First-principles data

HSE06 hybrid DFT gives a H interstitial defect paired with a S atom occupying a N lattice site in wurtzite GaN (lowest-energy structure taken separately for each charge) (remark: the pair may not be bound; not checked against measurements) a transition level above valence band (+2/0) of 2.19 eV, a pressure coefficient of the transition level's height above the valence band (+2/0) of -4 meV/GPa and a pressure coefficient of the transition level's depth below the conduction band (+2/0) of 42 meV/GPa.
HSE06 hybrid DFT gives a Pt atom occupying an Al lattice site in α-Al2O3 [No. 167] (total magnetic moment 1 μB for q = -4 and 0 μB for q = -5) (remark: it has rearranged away from the named sites; one charge is never the lowest (negative U); the same atoms are lower as another defect; an unsure charge correction) a transition level above valence band (-4/-5) of 6.71 eV and a transition level below conduction band (-4/-5) of 1.41 eV.